Q: What does BEEF-vdW give for the Ir-Ni-Cu-Al compound IrNi2CuAl4 (space group Pmm2)?
A: The electronic density of states near the Fermi level (within about 0.4 eV) is 0.331 states/eV per atom.

Task: estimate the PBEsol result for a neutral Mg-on-Ir antisite defect in Mg-Zr-Ir compound Mg3ZrIr4 (space group P4/mmm) (32-atom host supercell).
Answer: electronic density of states near the Fermi level (within about 0.4 eV) 0.328 states/eV per atom

Task: estimate the r2SCAN result for a neutral missing Al atom in V-Co-Al compound V2CoAl (space group I4/mmm) (32-site supercell, all Δμ = 0 relative to the elemental phases) (remark: doubtful: it includes the strain energy of another functional's geometry).
Answer: E_form 3.45 eV

Task: estimate the LDA result for the (0 1 0) surface plane of Ni-Ti compound NiTi (space group Pnma) (t_film = 8.1 Å) (remark: doubtful: it includes the strain energy of another functional's geometry).
Answer: surface energy γ 2.61 J/m^2

Q: What does r2SCAN give for the Nb-Co-Ni-Ag compound NbCo2Ni2Ag (space group Imm2) (remark: doubtful)?
A: The E_form is 0.00 eV/atom.

Task: estimate the LDA result for the (1 0 0) surface plane of barium ytterbium nickel oxide (BaYb2NiO5) (space group Immm) (t_film = 3.7 Å) (remark: doubtful: it includes the strain energy of another functional's geometry).
Answer: surface energy γ 1.29 J/m^2

Task: estimate the SOGGA11 result for the Hf-Ti-Bi compound HfTiBi (space group Pnma).
Answer: electronic density of states near the Fermi level (within about 0.4 eV) 0.818 states/eV per atom

Q: What does PBEsol give for a neutral Cd vacancy (site 2 of 4) in Cd4ZnS3Se2 (space group Cm) (30-atom cell, from the pure elements)?
A: The E_form is 3.36 eV.

Q: What does r²SCAN+SOC give for the (010) surface of SrAg2GaSn (space group Imm2) (6.7 Å film)?
A: The electron work function is 3.79 eV.

Task: estimate the HSE06 result for the Mg-Pd-In compound Mg4Pd3In (space group P4/mmm).
Answer: B_0 79 GPa

Q: What does PBEsol give for Cu2CdSiSe3Te (space group Cm)?
A: The lowest zone-centre optic mode frequency (negative when imaginary) is 42.29 cm-1.

Task: estimate the r2SCAN result for Na2CuCaYS4 (space group P-42m).
Answer: E_form -1.41 eV/atom

Task: estimate the MACE-MPA-0 (machine-learned potential) result for the (11-20) surface plane of Sr-Pt-Zn compound SrPtZn (space group P-6m2) (t_film = 10.8 Å).
Answer: surface energy γ 0.79 J/m^2

Q: What does r2SCAN give for scandium copper silver selenide (Sc3Cu2AgSe6) (space group P-31m)?
A: The E_form is -1.23 eV/atom.

Q: What does r2SCAN give for a neutral missing Si atom in Ti3Ta3C4Si2 (space group P-3m1) (48-atom host supercell)?
A: The electronic density of states near the Fermi level (within about 0.4 eV) is 0.346 states/eV per atom.

Task: estimate the PET-MAD-S 1.6 (machine-learned potential) result for Mo2As2P (space group Imm2).
Answer: E_form -0.34 eV/atom

Task: estimate the MACE-MPA-0 (machine-learned potential) result for a Hf substitutional on Zr (site 1 of 2) in zirconium titanium nitride (Zr3Ti2N5) (space group C2/m) (1-in-15 replacement).
Answer: energy of substitution -0.34 eV

Task: estimate the PBEsol result for ZnAlAsSe (space group R3m).
Answer: E_form -0.55 eV/atom

Q: What does r2SCAN give for the Fe-Ni-Ga compound Fe3NiGa12 (space group Amm2)?
A: The net spin moment is 0.12 Bohr magnetons per atom.

Task: estimate the r²SCAN+SOC result for the (0 0 1) surface plane of Sr-Ir-In compound SrIrIn2 (space group Cmcm) (t_film = 16.1 Å) (remark: doubtful: it includes the strain energy of another functional's geometry).
Answer: surface energy γ 0.94 J/m^2

Task: estimate the HSE06 result for an ultrathin sheet of silver molybdenum bromide (Ag2MoBr6) (space group R-3) (layer number N = 1) (remark: doubtful: it includes the strain energy of another functional's geometry).
Answer: E_form -0.62 eV/atom

Q: What does HSE06 give for a Cs substitutional on Ba in Ba-Au-Ag-Ga compound Ba2Au3AgGa4 (space group C222) (1-in-6 replacement)?
A: The electronic density of states near the Fermi level (within about 0.4 eV) is 0.446 states/eV per atom.

Q: What does optB88-vdW give for a neutral missing Nb atom (site 3 of 5) in Nb-W-Zn compound Nb14WZn (space group P4/mmm) (32-atom host supercell)?
A: The electronic density of states near the Fermi level (within about 0.4 eV) is 1.052 states/eV per atom.

Task: estimate the HSE12 result for the (1 0 0) surface plane of Ir-Sn compound Ir2Sn3 (space group C2/c) (t_film = 9.9 Å) (remark: doubtful: it includes the strain energy of another functional's geometry).
Answer: surface energy γ 1.11 J/m^2